Formula  Symmetry  Theory  Result
ScBiSb2Se6  Cm  LDA  bulk modulus B_0 41 GPa
cubic Mg6BiSbN  F-43m  PET-MAD-S 1.6 (machine-learned potential)  ΔH_f -0.44 eV/atom